Calculated properties

Formula  Symmetry  System  Method  Result
2H-YCuO2  -  Ti_Y, 1 in every 8 substituted  r²SCAN+D3(BJ)-ATM  net spin magnetization integrated over the cell 1 μB; largest single-site spin moment (m_max) 0.789 μB
Sr3RhN3  P6_3/m  (0001)-oriented surface, d_slab = 13.1 Å  DFT (PBEsol)  surface formation energy 0.71 J/m²
RuSn2  I4/mcm  Ca substituting for Sn, 1 in 16  r²SCAN+SOC  density of states within about 0.4 eV of the Fermi energy 0.619 states/eV per atom
Hf3Zr3CN3  P1  Ta substituting for Zr (next to 2 C and 4 N), 1 in 9  DFT (PBEsol)  substitutional energy 1.18 eV
Ca2MgZnBi4  I-4m2  neutral O interstitial, 32-atom cell, from the pure elements  DFT (PBEsol)  ΔEf -2.88 eV
Ga4GeSb2Se  I-42m  Bi_Sb, 1 in every 10 substituted  r²SCANh  computed width of the largest electronic gap close to EF 0.746 eV; computed gap between the highest occupied and lowest unoccupied levels 0.746 eV
TiCoAl4  Amm2  Al_Co⁰, 36-atom simulation cell  DFT (PBEsol)  density of states within about 0.4 eV of the Fermi energy 0.532 states/eV per atom
germanium disulfide (GeS2)  Fdd2  Se_Ge (site 1 of 2), 1 in every 12 substituted  SevenNet-l3i5 (machine-learned potential)  substitutional energy 2.33 eV
MgZrN2  I4_1/amd  (1 1 0)-oriented surface, d_slab = 7.9 Å  HSE06 hybrid DFT  mean distance to the closest neighbouring atom 2.113 Å; geometric slab thickness excluding atomic radii 6.159 Å; shortest interatomic distance d_min 2.075 Å
PdNiGe  P4/nmm  Si_Ge, 1 in every 8 substituted  vdW-DF3-opt1  substitutional energy -0.55 eV
Ti2TaCo3  P4/mmm  (1 0 1)-oriented surface, d_slab = 11.0 Å  r²SCAN+rVV10  magnetic moment per atom 0.49 μB/atom
Sc6IrAg5  C2/m  Ir_Ag⁰ (site 2 of 3), 36-atom simulation cell  r2SCAN meta-GGA  density of states within about 0.4 eV of the Fermi energy 0.702 states/eV per atom